First-principles data

| Formula | Space group | System | expt. | Theory | Result |
|---|---|---|---|---|---|
| rhombohedral Al₂LiO₈V₃ | #166 | - | - | r²SCAN | shear modulus G 94 GPa; E 243 GPa |
| triclinic Al₃GaTe₆ | #1 | - | - | G0W0@r2SCAN (with r2SCAN's spin-orbit coupling added) | calculated smallest direct gap from G0W0 with spin-orbit coupling 2.19 eV; calculated offset of the smallest direct gap above the band gap in G0W0 with SOC 0.24 eV |
| hexagonal B₆W₅ | #194 | - | - | r²SCAN | heat of formation 0.0 eV per atom |
| Mg5Sn12GeO30 | Amm2 | - | - | HSE06 | heat of formation -1.8 eV per atom |
| orthorhombic vanadium(V) oxide | #59 | element: O | - | r2SCAN+U | surface V_O formation energy 1.89 eV |
| triclinic Cs₂Sb₂Se₃Te | #2 | Sn_Sb | - | the study of a defect (r2SCAN+rVV10, against HSE06's band edges, with one trapped carrier's self-interaction removed) | dopant E_form (mid-gap Fermi level) 0.50 eV |
| orthorhombic GaS₃Sc | #36 | - | - | r²SCAN | shear modulus G 17 GPa; E 42 GPa |
| cubic CaB₆ (calcium hexaboride) | #221 | - | band gap = 1.0 eV | HSE06 | calculated smallest direct gap 0.33 eV |
| tetragonal AlCuGeN₄Sn | #82 | - | - | r²SCAN | heat of formation -0.3 eV per atom |
| tetragonal GeO₆Ti₂ | #136 | - | - | DD-r2SCANH with spin-orbit coupling | calculated Eg 3.3 eV |
| orthorhombic Se₅Sr₃V | #62 | - | - | r2SCAN+D4 | calculated Eg 0.3 eV |
| monoclinic GdHOSe | #11 | - | - | r²SCAN | calculated Eg 2.5 eV |